{"formula": "Tl2AgVCl6", "sg": "No. 12", "xc": "r2SCAN+U+rVV10", "electron effective mass along the b axis [m_0]": 3.7, "m_e* at 12° from [101] [m_0]": 38}
{"formula": "NiPt(NH3)4(C2O4)2·4H2O", "sg": "No. 23", "xc": "r2SCAN+U+rVV10", "volumetric mass density [g/cm³]": 2.52}
{"formula": "BaCaMg2In2", "sg": "No. 164", "xc": "DFT-r2SCAN", "rigidity modulus [GPa]": 23.7, "Young's modulus [GPa]": 57.1, "Poisson's coefficient ν": 0.20, "volumetric mass density [g/cm³]": 4.03, "K [GPa]": 31.3, "universal anisotropic index": 0.50}
{"formula": "La6CoRh2Ir", "sg": "R3", "xc": "DFT-r2SCAN", "average volume per atom [Å³ per atom]": 28.9}
{"formula": "C12H10CuN12", "sg": "No. 2", "xc": "r2SCAN+rVV10", "hole mass m_h at 11° off the b-axis [m_0]": 2.7, "m_h at 15° to the (100) plane normal [m_0]": 7.5}
{"formula": "Au3Ge2", "sg": "No. 63", "xc": "DFT-r2SCAN", "enthalpy of formation [eV/atom]": 0.13}
{"formula": "Y3NiPt2Sn3", "sg": "No. 189", "xc": "DFT-r2SCAN", "CIELAB lightness L*": 75, "a* (CIELAB colour)": 6, "color parameter b*": 4, "chroma (C*_ab)": 7}
{"formula": "Zr2Ru3Sb2", "sg": "No. 160", "xc": "DFT-r2SCAN", "elastic tensor component C11 [GPa]": 307, "elastic tensor component C12 [GPa]": 121, "elastic tensor component C13 [GPa]": 120, "elastic tensor component C33 [GPa]": 287, "elastic tensor component C44 [GPa]": 87.9, "elastic tensor component C14 [GPa]": 5.4}